Simulation summary

compound & system & method & remark & ¹⁷O QCC (C_Q) [MHz] \\
\hline
amorphous In-Ga-Zn-O (In:Ga:Zn = 1:2:1) & O atom (bonded to 2 Ga and 1 Zn; 3.67 Å from the defect) at interstitial H (charge +1; as a hydroxyl; nearest metals Ga at 2.5 Å, Ga at 2.5 Å, In at 2.6 Å, Ga at 2.9 Å and Ga at 3.3 Å) & LAK on r2SCAN geometries & such values missed their lab check; a learned potential made the glass & 4.54 \\